Calculated properties

r2SCAN+rVV10 shifted to the HSE06 gap predicts that C₈H₁₈Cl₄Si₂ [P1̄, triclinic] has a refractive index at long wavelengths of 1.66, an electronic permittivity of 2.75, a refractive index at 589 nm of 1.68, a birefringence at long wavelengths of 0.028, a birefringence at 589 nm of 0.027 and a Abbe number of 45. r2SCAN meta-GGA gives Pd₈YCaB₂ [P6/mmm, hexagonal] an energy of formation of -0.6 eV per atom. r2SCAN+U gives TiMn₆O₁₂ [P1̄, triclinic] a net moment of 1.2 μB per atom. r2SCAN meta-GGA predicts that Zr2TiN [Immm] has a nearest neighbours (Ti–N) of 2.04 Å and a nearest neighbours (Zr–N) of 2.26 Å.